Computed values

## Pd2AgZn (Fm-3m, no. 225), under 4 GPa pressure
PET-OMAD-S (machine-learned potential) results
remark: without LO-TO splitting
maximum zone-center phonon frequency (no LO-TO splitting): 215 cm-1

## Mg2Lu3In (P-3m1, no. 164)
DFT (r2SCAN) results
average DOS within approximately ±0.4 eV of the Fermi level: 0.683 states/eV per atom
Γ-point frequency of the computational cell's topmost phonon branch: 233.3 cm-1

## Te2SeSO8 (Cm, no. 8), +2% (010) biaxial strain
DD-r²SCANH results
computed energy band gap: 5.19 eV

## SrMgZnAl (F-43m, no. 216), under 1.5 GPa pressure
HISS+SOC results
remark: without LO-TO splitting
maximum zone-center phonon frequency (no LO-TO splitting): 233 cm-1

## Li2CrO2 (P-3m1, no. 164)
PBEsol+U results
remark: not the ground state
mean atomic volume: 12.8 Å³/atom

## CsMgAuTe2 (Cmme, no. 67)
PET-OMat-S (machine-learned potential) results
compression modulus: 14 GPa

## Cs2H2TeSe (P1, no. 1)
DFT (PBEsol) results
computed energy band gap: 2.47 eV

## MgHf2Ir (Fm-3m, no. 225)
DFT (r2SCAN) results
mean atomic volume: 18.5 Å³/atom

## CsRb2KH4 (P4/mmm), -3% biaxial strain in the (001) plane
revTPSS results
mean atomic volume: 26.5 Å³/atom

## Lu2NiZn (Amm2, no. 38)
DFT (r2SCAN) results
average DOS within approximately ±0.2 eV of the Fermi level: 0.735 states/eV per atom
avg. Fermi velocity vF: 3.515 10⁵ m/s

## TaZnAl2 (I-4m2, no. 119)
DFT (r2SCAN) results
mean atomic volume: 15.5 Å³/atom

## YCuAu2 (I4/mmm, no. 139), using the YPtAu2 cell parameters
BEEF-vdW results
average DOS within approximately ±0.2 eV of the Fermi level: 0.519 states/eV per atom
avg. Fermi velocity vF: 5.056 10⁵ m/s

## YRhGe3 (I4mm, no. 107)
hybrid DFT (HSE06) results
lowest zone-center optical phonon frequency (negative if imaginary): 93.34 cm-1

## D022 MoNi3 (I4/mmm, no. 139)
hybrid DFT (HSE06) results
Debye temperature (elastic): 476.9 K

## Rb5AuI4 (I4/mmm)
HISS results
computed smallest direct gap: 3.546 eV

## CaCuZnAl (R3m, no. 160)
DFT (LDA) results
average DOS within approximately ±0.2 eV of the Fermi level: 0.415 states/eV per atom
avg. Fermi velocity vF: 6.580 10⁵ m/s